First-principles data

Q: What does r2SCAN+rVV10 give for Li₂CaF₄ [I422]?
A: The bulk modulus is 72 GPa.

Task: estimate the r2SCAN+rVV10 result for Y₂MoO₇ [P1̄].
Answer: E_form -2.89 eV per atom

Task: estimate the r2SCAN result for Os₁₂Ir₅B₁₇ [P3m1].
Answer: crystallographic density D_x 16.09 g/cm3, energy relative to competing phases 30 meV atom⁻¹, crystal binding energy relative to isolated atoms 7.25 eV per atom and N(E_F) 0.29 per eV per atom

Q: What does r2SCAN give for CuHfVO₅ [P2₁/c]?
A: The E_form is -2.56 eV per atom.